Computed values

formula  symmetry  functional  plasma frequency [eV]  rms band velocity at the Fermi level [×10⁵ m/s]  λ × ρ0 [×10⁻¹⁶ Ω m²]  minimum plasma frequency [eV]  highest plasma frequency ωp in any direction [eV]  ρ × λ (best axis) [×10⁻¹⁶ Ω m²]
monoclinic AsSc3Se2  C2/m, no. 12  DFT (r2SCAN)  4.06  5.11  16.2  3.73  4.23  15.0